First-principles data

Compound	Symmetry	Theory	Reflectance (450 nm) [%]	Reflectance (550 nm) [%]	Reflectance (633 nm) [%]	Reflectance (650 nm) [%]
tetragonal Ti₅Ge₂Sb	I4/mcm	DFT (r2SCAN)	45	48	49	48
orthorhombic ordered SrMg₀.₅Zn₁.₅	Fmmm	DFT (r2SCAN)	56	66	68	67
monoclinic calcium rhodium arsenide (Ca₂RhAs₂)	C2/m	DFT (r2SCAN)	35	38	39	42
tetragonal Ba-Sr-Mg compound Ba₂SrMg	P4/mmm	DFT (r2SCAN)	45	46	57	59
CrFeRuGe	F-43m	DFT (r2SCAN)	56	58	58	58
monoclinic strontium gold antimonide (Sr₂Au₂Sb)	C2/m	r²SCAN+rVV10	46	41	42	42
orthorhombic chromium iridium oxide (CrIrO₄)	Cmmm	r²SCAN+U	19	17	25	25
Ca3Pd4Al7	C2/m	DFT (r2SCAN)	61	65	67	67
orthorhombic Hf-Pd-Pt compound HfPd₂Pt	Cmcm	DFT (r2SCAN)	60	55	52	52
body-centered tetragonal Rh₄ErB₄	-	DFT (r2SCAN)	52	54	52	52
rhombohedral Nb₂CS₂	R3̄m	r²SCAN+rVV10	39	35	31	30
rhombohedral Pt-Au-Bi compound Pt₃AuBi₈	R3̄	r²SCAN+rVV10	65	66	63	63
HfTiW4	F-43m	DFT (r2SCAN)	58	60	59	59
trigonal Ba-Zn-In-Sn compound Ba₃Zn₂In₂Sn₄	P3̄m1	DFT (r2SCAN)	48	48	48	48
orthorhombic Ni-Al compound NiAl₃	Cmcm	DFT (r2SCAN)	62	60	65	66
orthorhombic Cu-Au-In compound Cu₂Au₃In	Cmmm	DFT (r2SCAN)	59	60	72	77